Computed values

r2SCAN meta-GGA run on SrRu2P2 in No. 139 finished: rigidity modulus = 53.5 GPa, Young's modulus = 135 GPa, negative ratio of transverse to axial strain = 0.27, mass per unit volume = 6.34 g cm⁻³, bulk modulus of elasticity = 83.2 GPa, universal anisotropic index = 2.2
r2SCAN meta-GGA run on Y4AgS2 in No. 63 finished: rigidity modulus = 40.0 GPa, Young's modulus = 102 GPa, negative ratio of transverse to axial strain = 0.28, mass per unit volume = 5.12 g cm⁻³, bulk modulus of elasticity = 76.4 GPa, universal anisotropic index = 0.47
r2SCAN meta-GGA run on Rh3Zn2Si2 in No. 166 finished: rigidity modulus = 57.3 GPa, Young's modulus = 155 GPa, negative ratio of transverse to axial strain = 0.35, mass per unit volume = 8.37 g cm⁻³, bulk modulus of elasticity = 175 GPa, universal anisotropic index = 0.19
r2SCAN meta-GGA run on ScPtSi in Pnma finished: rigidity modulus = 67.1 GPa, Young's modulus = 177 GPa, negative ratio of transverse to axial strain = 0.32, mass per unit volume = 8.95 g cm⁻³, bulk modulus of elasticity = 157 GPa, universal anisotropic index = 0.50
r2SCAN meta-GGA run on HfIrGa5 in No. 123 finished: rigidity modulus = 47.2 GPa, Young's modulus = 126 GPa, negative ratio of transverse to axial strain = 0.33, mass per unit volume = 10.1 g cm⁻³, bulk modulus of elasticity = 126 GPa, universal anisotropic index = 0.33
r2SCAN meta-GGA run on Ru4Al3B2 in No. 123 finished: rigidity modulus = 124 GPa, Young's modulus = 317 GPa, negative ratio of transverse to axial strain = 0.28, mass per unit volume = 7.99 g cm⁻³, bulk modulus of elasticity = 241 GPa, universal anisotropic index = 0.28
r2SCAN meta-GGA run on Ti2CoNiPt2Zn2 in No. 115 finished: rigidity modulus = 52.4 GPa, Young's modulus = 144 GPa, negative ratio of transverse to axial strain = 0.37, mass per unit volume = 11.1 g cm⁻³, bulk modulus of elasticity = 187 GPa, universal anisotropic index = 4.5
r2SCAN meta-GGA run on BaAg2ZnF8 in No. 2 finished: rigidity modulus = 19.6 GPa, Young's modulus = 52.0 GPa, negative ratio of transverse to axial strain = 0.32, mass per unit volume = 5.18 g cm⁻³, bulk modulus of elasticity = 44.5 GPa, universal anisotropic index = 1.9
r2SCAN meta-GGA run on Na5GeAs3 in No. 14 finished: rigidity modulus = 16.1 GPa, Young's modulus = 40.9 GPa, negative ratio of transverse to axial strain = 0.27, mass per unit volume = 3.27 g cm⁻³, bulk modulus of elasticity = 29.0 GPa, universal anisotropic index = 0.28
r2SCAN+rVV10 run on K3GaS3 in No. 14 finished: rigidity modulus = 8.5 GPa, Young's modulus = 22.7 GPa, negative ratio of transverse to axial strain = 0.34, mass per unit volume = 2.48 g cm⁻³, bulk modulus of elasticity = 22.5 GPa, universal anisotropic index = 2.6
r2SCAN meta-GGA run on HfNF in P21/c finished: rigidity modulus = 61.3 GPa, Young's modulus = 163 GPa, negative ratio of transverse to axial strain = 0.33, mass per unit volume = 9.45 g cm⁻³, bulk modulus of elasticity = 149 GPa, universal anisotropic index = 3.8
r2SCAN meta-GGA run on Ba2Cu7(AsO4)6 in No. 2 finished: rigidity modulus = 38.6 GPa, Young's modulus = 99.9 GPa, negative ratio of transverse to axial strain = 0.29, mass per unit volume = 5.13 g cm⁻³, bulk modulus of elasticity = 78.4 GPa, universal anisotropic index = 0.71